Task: estimate the DFT (r2SCAN) result for Zr6Cs4SbTe11 in Pm.
Answer: calculated energy band gap 0.00 eV